We ran rev-vdW-DF2 on the reaction TiCpCl2* → TiCpCl* + Cl* on Al-terminated γ-TiAl(110) and found that its Ti-Cl bond length in the transition state (breaking bond) is 3.20 angstrom, its absolute value of the transition-state imaginary frequency, frozen slab is 87 cm-1, its Bader charge on the adsorbate in the transition state (net) is -0.95 e and its ΔZPE‡ (forward) is -0.02 eV. We ran rev-vdW-DF2 on the reaction Al(C2H5)3* + Ti(N(CH3)2)2Cl2* → Al(C2H5)3Cl* + Ti(N(CH3)2)2Cl* on Al-terminated Al3Ti(110) (remark: the program warned about an electronic state; close to its periodic image, so may depend on the cell's size; a lower path, on which other bonds change too, may exist; a reactant or product has no intact minimum) and found that its Ti-Cl bond length in the transition state (breaking bond) is 3.73 angstrom, its forming Al-Cl bond distance at the TS is 2.52 angstrom, its absolute value of the transition-state imaginary frequency, frozen slab is 45 cm-1 and its Bader charge on the adsorbate in the transition state (net) is -1.68 e. We ran rev-vdW-DF2 on TiCl3(a) → TiCl2(a) + Cl(a) on TiN(100)-N/Ti and found that its Ti-Cl bond length in the transition state (breaking bond) is 3.52 angstrom, its absolute value of the transition-state imaginary frequency, frozen slab is 55 cm-1, its Bader charge on the adsorbate in the transition state (net) is -0.71 e and its ΔZPE‡ (forward) is -0.01 eV. When Ti(CH3)Cl3(ads) → Ti(CH3)Cl2(ads) + Cl(ads) on Si-terminated C54-phase TiSi2(111) is calculated with rev-vdW-DF2, the Ti-Cl bond length in the transition state (breaking bond) is 3.34 angstrom, the absolute value of the transition-state imaginary frequency, frozen slab is 71 cm-1, the Bader charge on the adsorbate in the transition state (net) is -0.78 e and the ΔZPE‡ (forward) is -0.03 eV.